When the initial uptake of MoO2Cl2 after the inhibitor butylphosphonic acid (100 Pa; a layer with a one-molecule gap in each cell wherever it stays) on TiN(111) with a full O layer on the sites of the next N layer and one third of the O terminated by H, versus amorphous HfO2 (6.7 OH/nm²) (precursor at 10 Pa) is calculated with transition-state theory on rev-vdW-DF2//r2SCAN+rVV10 (no better than guessing on published processes) (remark: this method missed its lab check on sticking probabilities; first steps on ideal surfaces, not a film's selectivity; one patch of a glass that a learned potential made; the limits are for a further step that takes 1 s or no time; this approach missed its lab check on selectivity; uptake on HfO2 is rough; uptake on oxidised TiN is rough), the lower limit of log10 of the uptake rate on oxidised TiN over that on HfO2 (250 °C) is -1.7, the lower limit of log10 of the uptake rate on oxidised TiN over that on HfO2 (400 °C) is -1.3, the lower limit of log10 of the uptake rate on oxidised TiN over that on HfO2 (550 °C) is -1.0, the upper limit of log10 of the uptake rate on oxidised TiN over that on HfO2 (250 °C) is 5.0, the upper limit of log10 of the uptake rate on oxidised TiN over that on HfO2 (400 °C) is 5.0 and the upper limit of log10 of the uptake rate on oxidised TiN over that on HfO2 (550 °C) is 4.9.